Calculated properties

scalar-relativistic MP2 gives an isolated neutral Rb–I atom pair (lowest-energy electronic solution found, classical scattering integral over the repulsive part of the pair potential, energy as E$_{CM}$) (remark: not checked against measurements) a momentum-transfer cross section (at 100 eV) of 5.89 Å², a momentum-transfer cross section (at 300 eV) of 3.52 Å², a momentum-transfer cross section (at 1000 eV) of 1.88 Å² and a momentum-transfer cross section (at 3000 eV) of 0.984 Å². scalar-relativistic MP2 predicts that an isolated neutral Co–Bi atom pair (lowest-energy electronic solution found, classical scattering integral over the repulsive part of the pair potential, energy as E$_{CM}$) (remark: not checked against measurements; less sure, as one determinant describes the pair poorly; far from CCSD(T), as second order isn't enough) has a momentum-transfer cross section (at 100 eV) of 4.70 Å² and a momentum-transfer cross section (at 300 eV) of 3.05 Å².